Calculated properties

crystal  space group  functional  bulk modulus [GPa]
Ta₂NbSe₆H₃  Cm  SevenNet-0+D3(BJ) (machine-learned potential)  73